1. Li2MgTa2O7 in I4/mmm, no. 139: SevenNet-l3i5+D3(BJ) (machine-learned potential) minimum optical phonon frequency ω_min at the Γ point (imaginary modes negative) -238.8 cm^-1
2. ZrSi7C8 in P3m1, no. 156: GFN1-xTB (tight binding) minimum optical phonon frequency ω_min at the Γ point (imaginary modes negative) 26.85 cm^-1
3. RuCoNi3Al5 in Amm2: PET-OMat-S (machine-learned potential) minimum optical phonon frequency ω_min at the Γ point (imaginary modes negative) 82.55 cm^-1
4. ordered Hg0.5Zn0.5S in R3m, no. 160, +2% biaxial strain in the (0001) plane: Stillinger-Weber (force field) minimum optical phonon frequency ω_min at the Γ point (imaginary modes negative) 77.74 cm^-1
5. NaScF4 in R-3m: PBE minimum optical phonon frequency ω_min at the Γ point (imaginary modes negative) 119.6 cm^-1
6. MgH2 in P4_2/mnm, no. 136, at 16 GPa: PBE minimum optical phonon frequency ω_min at the Γ point (imaginary modes negative) -304.9 cm^-1
7. In4Al2P3As3 in P3m1, no. 156: SevenNet-l3i5 (machine-learned potential) minimum optical phonon frequency ω_min at the Γ point (imaginary modes negative) 32.76 cm^-1
8. CoAl3 in R-3m, no. 166: PET-OMat-S (machine-learned potential) minimum optical phonon frequency ω_min at the Γ point (imaginary modes negative) 116.5 cm^-1
9. YSi2 in P6/mmm, no. 191, +3% biaxial strain in the (0001) plane, other dimensions held: LDA minimum optical phonon frequency ω_min at the Γ point (imaginary modes negative) 133.8 cm^-1
10. ordered GeTe0.5Se0.5 in Pmc2_1, no. 26, +2.4% biaxial strain in the (001) plane, other dimensions held: rVV10 minimum optical phonon frequency ω_min at the Γ point (imaginary modes negative) 17.04 cm^-1
11. Li2NbSbO6 in R-3, on the lattice of Li2NbBiO6: PBE minimum optical phonon frequency ω_min at the Γ point (imaginary modes negative) 127.7 cm^-1
12. PdPtSi2 in Pmc2_1, no. 26: PET-OMat-S (machine-learned potential) minimum optical phonon frequency ω_min at the Γ point (imaginary modes negative) 35.08 cm^-1
13. delafossite CuInO2, +1% biaxial strain in the (10-10) plane: PET-OMat-S (machine-learned potential) minimum optical phonon frequency ω_min at the Γ point (imaginary modes negative) 121.2 cm^-1
14. BC2N in P222_1, no. 17, +1% uniaxial strain along [001]: PBEsol minimum optical phonon frequency ω_min at the Γ point (imaginary modes negative) 684.8 cm^-1, mean electronic dielectric constant ε∞ 5.682
15. Al4P2AsSb in Pmm2, no. 25, -1% uniaxial strain along [010]: PBEsol minimum optical phonon frequency ω_min at the Γ point (imaginary modes negative) 65.76 cm^-1
16. Al3PAsSb in P3m1, no. 156: PET-OMAD-S (machine-learned potential) minimum optical phonon frequency ω_min at the Γ point (imaginary modes negative) 51.72 cm^-1
17. Li6ZnO4 in P42/nmc, +1.5% biaxial strain in the (001) plane: rigid-ion Morse (force field) minimum optical phonon frequency ω_min at the Γ point (imaginary modes negative) 148.8 cm^-1
18. NiHg4 in Im-3m, no. 229: PBEsol minimum optical phonon frequency ω_min at the Γ point (imaginary modes negative) 35.89 cm^-1
19. CoNiAl2 in P4/mmm, no. 123, at 8 GPa: LDA minimum optical phonon frequency ω_min at the Γ point (imaginary modes negative) 204.5 cm^-1
20. Co3Cu4 in R-3m, no. 166: PET-OMat-S (machine-learned potential) minimum optical phonon frequency ω_min at the Γ point (imaginary modes negative) 52.62 cm^-1
21. InGaS2 in P-6m2, +1.5% biaxial strain in the (0001) plane: PBE+D3(BJ) minimum optical phonon frequency ω_min at the Γ point (imaginary modes negative) 18.56 cm^-1
22. Mo2Se3Te in P3m1, -2.4% biaxial strain in the (0001) plane: PBE+D3(BJ) minimum optical phonon frequency ω_min at the Γ point (imaginary modes negative) 31.71 cm^-1
23. InBAs2 in P-4m2, no. 115, +1.5% biaxial strain in the (001) plane: PBE minimum optical phonon frequency ω_min at the Γ point (imaginary modes negative) 76.52 cm^-1
24. PdNi3Pt2Si2 in Pm: PET-OMat-S (machine-learned potential) minimum optical phonon frequency ω_min at the Γ point (imaginary modes negative) 59.23 cm^-1